Simulation summary

According to DFT-LDA, the rhombohedral Mg2PBr (11-20) surface (No. 160) (16.9 Å film) has a VBM depth below vacuum of 5.21 eV.
According to WC, the monoclinic gallia (100) surface (6.1 Å film) has a VBM depth below vacuum of 7.12 eV.
At the GGA-PBEsol level, the (100) surface of anatase TiO2 (I41/amd) (7.5 Å film) shows a VBM depth below vacuum of 7.21 eV. In the lab, TiO2 (anatase, I41/amd) shows an ionisation energy of 7.3 eV (valence band maximum relative to vacuum).
According to GGA-PBE, the rhombohedral TaScBa2S6 (11-20) surface (No. 148) (3.5 Å film) has a VBM depth below vacuum of 5.38 eV.
According to GGA-PBEsol, the (11-20) surface of SrCd2Sb2 (P-3m1) (4.8 Å film) has a VBM depth below vacuum of 4.41 eV.
According to HSE06@PBE, a 2D form of monoclinic In4Te2SeS (No. 6) (1 layer) (remark: doubtful) has a VBM depth below vacuum of 5.52 eV.
At the GGA-PBEsol level, a sheet of Bi4Sb2Te7S2 shows a VBM depth below vacuum of 5.27 eV.
At the GGA-PBEsol level, a 2D form of TiZrS6 (remark: doubtful) shows a VBM depth below vacuum of 5.76 eV.
At the GGA-PBE level, the orthorhombic GeSiO4 (110) surface (No. 20) (5.1 Å film) shows a VBM depth below vacuum of 8.41 eV.
At the GGA-PBEsol level, the orthorhombic NbCuCs2Se4 (100) surface (No. 70) (5.7 Å film) shows a VBM depth below vacuum of 3.89 eV.
According to GGA-PBE, the zinc blende mercuric telluride (110) surface (14.1 Å film) has a VBM depth below vacuum of 4.92 eV. As measured, HgTe (F-43m) has an ionisation energy of 5.5 eV (photoelectric threshold).
According to PBE0@PBE, the (11-20) surface of trigonal ZnSiN2 (zinc silicon nitride) (No. 156) (7.7 Å film) has a VBM depth below vacuum of 6.60 eV.